Computed values

| compound | symmetry | method | enthalpy of formation [eV/atom] |
|---|---|---|---|
| monoclinic intermetallic Y2NiPd | P2_1/m | r²SCAN | -0.64 |
| monoclinic Mg(VO)2(PO4)2 | C2/m | r²SCAN+U | -2.61 |
| hexagonal molybdenum rhodium phosphide MoRhP | P-62m | r²SCAN | -0.62 |
| tetragonal intermetallic Y5PtAu4 | P4/mmm | r²SCAN | -0.99 |
| triclinic intermetallic Ba8Al3 | P-1 | r²SCAN | -0.11 |
| Rb3K(CO3)2 | P-3m1 | r²SCAN | -1.89 |
| monoclinic potassium iron hafnium sulfide KFeHfS3 | P2_1/m | r²SCAN | -1.42 |
| orthorhombic CaRhP2O7 | Imma | r²SCAN | -2.36 |